{"compound": "MgSb2", "space_group": "No. 71", "method": "r2SCAN+rVV10", "hyperbolic bandwidth [eV]": 0.00, "average interband ε₂ between 800 and 2500 nm": 39}
{"compound": "Y6Pd2Au", "space_group": "No. 71", "method": "DFT-r2SCAN", "hyperbolic bandwidth [eV]": 0.00, "average interband ε₂ between 800 and 2500 nm": 39}
{"compound": "La2Pd3Zn5", "space_group": "No. 72", "method": "DFT-r2SCAN", "hyperbolic bandwidth [eV]": 0.00, "average interband ε₂ between 800 and 2500 nm": 51}
{"compound": "Au3SnSb2", "space_group": "No. 139", "method": "DFT-r2SCAN", "hyperbolic bandwidth [eV]": 0.00, "average interband ε₂ between 800 and 2500 nm": 57}
{"compound": "Hf3Au2In3", "space_group": "No. 189", "method": "DFT-r2SCAN", "hyperbolic bandwidth [eV]": 0.00, "average interband ε₂ between 800 and 2500 nm": 43}
{"compound": "ZnGa4Sn", "space_group": "No. 191", "method": "DFT-r2SCAN", "hyperbolic bandwidth [eV]": 0.00, "average interband ε₂ between 800 and 2500 nm": 118}
{"compound": "NdPd2Ge2", "space_group": "No. 139", "method": "DFT-r2SCAN", "hyperbolic bandwidth [eV]": 0.00, "average interband ε₂ between 800 and 2500 nm": 24}
{"compound": "CaY2Mg", "space_group": "No. 99", "method": "DFT-r2SCAN", "hyperbolic bandwidth [eV]": 0.00, "average interband ε₂ between 800 and 2500 nm": 34}
{"compound": "BaSrPtAu", "space_group": "No. 156", "method": "DFT-r2SCAN", "hyperbolic bandwidth [eV]": 0.00, "average interband ε₂ between 800 and 2500 nm": 14}
{"compound": "Mg3PdAu2Ga3", "space_group": "No. 189", "method": "DFT-r2SCAN", "hyperbolic bandwidth [eV]": 0.00, "average interband ε₂ between 800 and 2500 nm": 45}
{"compound": "Sc4RhAgAu2", "space_group": "R-3m", "method": "DFT-r2SCAN", "hyperbolic bandwidth [eV]": 0.00, "average interband ε₂ between 800 and 2500 nm": 20}
{"compound": "AgAl3", "space_group": "No. 59", "method": "DFT-r2SCAN", "hyperbolic bandwidth [eV]": 0.00, "average interband ε₂ between 800 and 2500 nm": 74}